DFT results

| Compound | Space group | Case | Method | Remark | Result |
|---|---|---|---|---|---|
| Nb2Ti2CN3 | C2/m | (010) surface plane, film 7.6 angstroms in thickness | HSE06 | - | average DOS within approximately ±0.2 eV of the Fermi level 0.244 states/eV per atom |
| PbSnBe2PAs3 | P1 | - | r2SCAN | - | average volume per atom 22.2 Å³ per atom |
| Cd5Zn2Te7 | R3m | - | r²SCAN0 | - | calculated width of the largest electronic gap close to EF 2.523 eV; calculated E_LUMO − E_HOMO 2.523 eV |
| Nb2ScBa3O9 | P-3m1 | - | SCAN+rVV10 | - | average DOS within approximately ±0.4 eV of the Fermi level 0.210 states/eV per atom |
| Sn2O3 | - | P_Sn (6-fold site) in a sheet, 1/12 substitution | HSE06 | doubtful: the run may have ended in a false, metastable or unconverged electronic or spin state | calculated width of the largest electronic gap close to EF 2.082 eV; net spin magnetisation per cell 0.000 Bohr magnetons; largest local spin magnetic moment μ_spin 0.000 Bohr magnetons |
| Al2InTi9 | P4/mmm | V_Ti^0 (site 2 of 4), 24-site supercell | MS-B86bl | - | average DOS within approximately ±0.4 eV of the Fermi level 1.209 states/eV per atom |
| Pt2FeW | P4/mmm | (110) surface plane, film 3.8 angstroms in thickness | HSE06 | doubtful: it includes the strain energy of another functional's geometry | surface energy σ 2.49 J/m^2 |
| Ni4Hf3Ge2Si2 | Immm | - | PET-OMat-S (machine-learned potential) | - | ΔHf -0.77 eV/atom |
| ordered Pt2AgSe3.75S0.25 | Pm | - | r2SCAN | - | average DOS within approximately ±0.4 eV of the Fermi level 0.464 states/eV per atom |
| BaCaCoWO6 | F-43m | - | PET-OMat-S (machine-learned potential) | - | average volume per atom 13.2 Å³ per atom |
| δ-Ni2Al3 | - | Cr_Ni, 1/12 substitution | r2SCAN | - | average DOS within approximately ±0.4 eV of the Fermi level 0.288 states/eV per atom; spin polarization near the Fermi level -1.51 %; net spin magnetisation per cell 3.587 Bohr magnetons; largest local spin magnetic moment μ_spin 3.247 Bohr magnetons |
| double perovskite CuIrSr2O6 | - | Mn_Cu, 1/5 substitution | HSE06 | not the ground state; doubtful: it includes the strain energy of another functional's geometry | ΔE_sub -3.39 eV |
| Pd13B2 | P-1 | - | HSE06 | - | average DOS within approximately ±0.4 eV of the Fermi level 0.582 states/eV per atom |
| ilmenite CdSnO3 | R-3 | C substituting for O, 1 in 24 | r²SCAN+D3(BJ) | - | ΔE_sub 7.73 eV |
| HgCdMgS3 | Imm2 | (010) surface plane, film 8.2 angstroms in thickness | HSE06 | - | E_vac − E_VBM 6.44 eV |
| InAl2PSb2 | Cm | - | SevenNet-0 (machine-learned potential) | - | average volume per atom 28.6 Å³ per atom |
| Au2Cu | I4/mmm | Ga substituting for Au, 1 in 18 | r²SCAN+SOC | doubtful: it includes the strain energy of another functional's geometry | ΔE_sub -0.09 eV |
| PtMg2Sr | R3m | - | HISS | - | average DOS within approximately ±0.2 eV of the Fermi level 0.459 states/eV per atom; Fermi-surface average of vF 7.349 10⁵ m/s |
| MnMg4STe4 | I-4 | - | r2SCAN | doubtful | directionally averaged hole effective mass (harmonic mean) 0.611 mₑ |
| Al7AgPt5Ru2 | Cm | Ge_Al (site 4 of 7), 1/21 substitution | PBEsol | doubtful: the cells may differ in a second way, such as a distortion that only some of them made, so their differences needn't come from the stated change | average DOS within approximately ±0.4 eV of the Fermi level 0.600 states/eV per atom |
| NaGaCl4 | P212121 | - | PBEsol | - | unit-cell edge length a 6.164 angstrom; unit-cell parameter b 9.805 angstrom; lattice parameter c 10.37 angstrom |
| Pd3BaGe | Imma | Ga_Ge, 1/6 substitution | r2SCAN | - | ΔE_sub -0.05 eV |
| Ga4Rh5Fe | P4/mmm | (101) surface plane, film 11.7 angstroms in thickness | HSE06 | - | average DOS within approximately ±0.2 eV of the Fermi level 0.166 states/eV per atom; spin polarization near the Fermi level -1.55 %; largest local spin magnetic moment μ_spin 3.701 Bohr magnetons |
| rhombohedral BiBaO3 | - | - | HISS | - | calculated width of the largest electronic gap close to EF 1.518 eV; calculated E_LUMO − E_HOMO 1.518 eV |